[DFT (PBEsol)] LaYS3 (space group P3m1), +0.5% uniaxial strain along [11-20] (remark: without LO-TO splitting): top zone-centre optical mode = 288 1/cm
[MACE-MPA-0 (machine-learned potential)] InGa3Al2N6 (space group P-4m2): formation energy per atom = -0.71 eV/atom
[MACE-MPA-0 (machine-learned potential)] In4AlP2Sb3 (space group R3m, no. 160), +0.75% biaxial strain in the (0001) plane: atomic volume = 30.9 Å3/atom
[DFT (PBE)] cubic perovskite BaTiO3, +2% biaxial strain in the (001) plane: total energy per atom referenced to zero strain = 9.188 meV per atom, average in-plane stress (tensile positive) = 5.596 GPa
[DFT (PBE)] ZnGeN2 (space group Pna2_1, no. 33), on the lattice of ZnSiN2: average nearest-neighbor distance ⟨d_NN⟩ = 1.861 Å, average Ge-site bond length (4 nearest neighbors) = 1.829 Å
[PET-MAD-S 1.6+D3(BJ) (machine-learned potential)] LiBiCl4 (space group C2/m): bulk modulus = 17 GPa
[DFT (r2SCAN)] W2Mo5N7 (space group P-6m2), +3% biaxial strain in the (0001) plane, other dimensions held: average nearest-neighbor distance ⟨d_NN⟩ = 2.207 Å, shortest N–neighbor distance in the first coordination shell = 2.186 Å, longest N bond length in the first coordination shell = 2.273 Å
[DFT (PBEsol)] Ag2Li3F5 (space group I4/mmm): atomic volume = 10.4 Å3/atom
[WC] ordered PdSi0.25Ge0.75 (space group I4mm, no. 107), -2.4% uniaxial strain along [100], other dimensions held: calculated bandgap energy = 0.00 eV
[DFT (PBE)] MgAl2O4 (space group R3m, no. 160): direction-averaged hole mass m_h (harmonic mean) = 1.960 m_0
[PW91] Sb2PCl (space group P3m1, no. 156) (remark: doubtful): near-Fermi-level density of states (DOS, window half-width ≈ 0.4 eV) = 0.355 states/eV per atom
[DFT (r2SCAN)] HfSn3O8 (space group C222, no. 21) (remark: doubtful): direction-averaged hole mass m_h (harmonic mean) = 2.663 m_0
[HSE06@PBE] BiSb3Se3Te3, sheet, +3% uniaxial strain in its plane, at right angles to a shortest lattice vector: calculated bandgap energy = 1.04 eV
[DFT (r2SCAN)] Sr3V2AlO9 (space group Cm): total magnetic moment per atom = 0.07 μ_B/atom
[DFT (PBE)] ordered Ga0.5In0.5Sb (space group P3m1, no. 156): bulk modulus = 40 GPa
[LDA (VWN)] Pb2Zr2Se3Te3 (space group Amm2, no. 38): calculated bandgap energy = 0.00 eV